[r2SCAN] Ti2Co2Al (No. 71): density of states within about 0.2 eV of the Fermi level = 0.594 states/eV per atom
[r2SCAN] Ta5Mn2 (C2/m): density of states within about 0.2 eV of the Fermi level = 0.517 states/eV per atom, shear modulus (Hill average) = 85.53 GPa, Young's modulus (Hill average) = 227.8 GPa, Poisson's ratio (Hill average) = 0.332, longitudinal speed of sound in a polycrystal = 4.731 km/s, transverse speed of sound in a polycrystal = 2.375 km/s
[r2SCAN+D4] C16H28CuN2O2 (No. 15), biaxially strained by -2.25% in the (100) plane, cell otherwise fixed: magnetic moment = 0.02 μB/atom
[PBEsol] Ca2Cu3AlGe4 (No. 115): formation energy = -0.42 eV/atom
[r2SCAN] V4Mo3Ni (No. 123): volume = 13.9 Å³/atom
[LDA] AgCuHgGeTe4 (No. 82) (remark: doubtful: it includes the strain energy of another functional's geometry): formation energy = -0.06 eV/atom
[TASK] Na2AgF3 (P-3m1): electron effective mass = 0.98 m_e
[PET-OMat-S+D3(BJ) (machine-learned potential)] C6H10O3 (No. 145): lowest optical phonon at the zone centre (negative if imaginary) = -33.39 cm⁻¹
[MS-PBEl] Ag3BrI2 (Imm2): formation energy = -0.26 eV/atom
[WC] PtNi2 (No. 164): magnetic moment = 0.53 μB/atom
[BEEF-vdW] Zr2Ru3PtSi2Ge (No. 38): formation energy = -0.69 eV/atom
[HSE06] Cd4Mg3S2Se5 (No. 160), biaxially strained by +2.4% in the (11-20) plane, cell otherwise fixed: theoretical smallest direct gap = 1.118 eV, energy relative to the unstrained cell = 11.28 meV/atom, mean in-plane stress, positive in tension = 3.606 GPa
[mBEEF] NiAlSn (No. 216), in the NiAlGe lattice: theoretical band gap = 0.00 eV
[r2SCAN] Ga4NAs2Bi (No. 160): volume = 21.9 Å³/atom
[HSEsol] In2MnZnF6 (No. 225): magnetic moment = 0.50 μB/atom
[rVV10] C6H18B3Cl6N3Ge3 (R3c): volume = 12.9 Å³/atom
[PBEsol] Y6As2Sb3Bi (No. 12): formation energy = -1.26 eV/atom
[PET-OMAD-S (machine-learned potential)] SrCaMg2Cu4 (No. 123), uniaxially strained by +1% along [100]: volume = 19.2 Å³/atom
[PET-OMat-S (machine-learned potential)] SrAgGa3 (I4mm): formation energy = -0.37 eV/atom
[r2SCAN] MgFeF6 (No. 148): volume = 11.8 Å³/atom
[HSE06] Li2MgCoN2 (R3m) (remark: not the ground state; doubtful: it includes the strain energy of another functional's geometry): formation energy = -0.46 eV/atom
[N12] UV2 (No. 227), uniaxially strained by +4.5% along [001]: density of states within about 0.2 eV of the Fermi level = 2.156 states/eV per atom, energy relative to the unstrained cell = 16.57 meV/atom, uniaxial stress, positive in tension = 7.388 GPa
[r2SCAN] CoGe4 (No. 152): elastic constant C33 = 217.8 GPa, elastic constant C44 = 63.85 GPa, Poisson's ratio (Hill average) = 0.241, longitudinal speed of sound in a polycrystal = 5.111 km/s, transverse speed of sound in a polycrystal = 2.985 km/s, elastic Debye temperature = 389.8 K
[PBEsol] CrRh2Ge (No. 139): magnetic moment = 0.00 μB/atom